Calculated properties

formula  symmetry  case  functional  remark  electron effective mass [m_e]
calcium stannate (CaSnO₃)  R-3  [0001], [1-100] shear strain component = +2.25%  LMBJ  -  0.54
Zn₆TiO₈  Fm-3m  -  DFT (r2SCAN)  -  0.27
C₇H₈S  P2₁  -  rVV10  -  1.35
Pb₂MgSn₂Te₅  R-3m  -  TPSS  -  0.19
MoW₃S₈  Imm2  -1.5% [100] uniaxial strain, lateral dimensions fixed  rev-vdW-DF2  doubtful  0.53
K₂NaLaF₆  I4/m  -  DFT (r2SCAN)  -  0.57
carbon disulfide (CS₂)  Pbcn  under 0.5 GPa  HISS  doubtful  1.23
PZO (PbZrO₃)  R-3  ε_[0001] = +1.5%, uniaxial  DFT-PBEsol  doubtful: it relaxed to a cell whose proportions differ from the given one's by over 8%  0.97
Ag3PS4  Pmn21  -  DFT (r2SCAN)  -  0.25
CsRbH₂Cl₄  I422  under 1 GPa  hybrid DFT (HSE06)  -  0.43
Sc3Cu3SeS5  P31m  -  r2SCAN+D3(BJ)  -  0.85
YGe₂TaO₈  I-4m2  ε_[001] = +4.5%, uniaxial  DFT-PBEsol  doubtful  0.45
Rb₂TlBr₃  Immm  -  DFT (r2SCAN)  doubtful  0.66
orthorhombic WSnO₄  -  -  DFT (r2SCAN)  -  2.64
Mg₂CdSn₃O₆  Cm  [100], [010] shear strain component = +4.5%  MGGAC  -  0.30
Mg3CdO4  Cmmm  -  hybrid DFT (HSE06)  -  0.31
Na3CrH6  C2/m  -  TM  -  0.84
LiLu₂NbO₆  P2₁/c  -  DFT (r2SCAN)  -  1.34
ZnMg₄Se₂Te₃  C2/m  -  DFT (r2SCAN)  -  0.25
copper(I) sulfate (Cu₂SO₄)  P2/c  -  r2SCAN+D3(BJ)  -  0.69
SrCaSnPbTe₄  P2/m  ε_[010] = +1%, uniaxial  hybrid DFT (HSE06)  -  0.21
AlGaS₂  Cm  at the lattice parameters of AlGaSe₂  TASK  doubtful  0.58
Sc₃InGa₂N₆  Amm2  -  DFT-PBEsol  doubtful  0.31
Bi₂GeO₅  Cmc2₁  -3.6% [010] uniaxial strain, lateral dimensions fixed  DFT (r2SCAN)  -  0.50